| compound | symmetry | method | average volume per atom [Å^3/atom] |
|---|---|---|---|
| AuCIrY$_{2}$ | P4/mmm, No. 123 | r2SCAN+SOC | 19.2 |